First-principles data

Within PBEsol on HSE06 geometries, Ba_Hf–S_O in baddeleyite-type hafnium(IV) oxide (charge -1, spin 1/2, on the O site with 3 Hf at a mean 2.08 Å, about C1 symmetry, nucleus: Ba with 6 O at 2.36 to 2.61 Å and 1 S at 2.97 Å, part of the defect, 2.97 Å from the atom with the most spin) (remark: this charge is never the stable one) is found to have a ¹³⁷Ba quadrupole coupling constant CQ of 102 MHz and a Voronoi spin population of the atom of 0.026 electrons.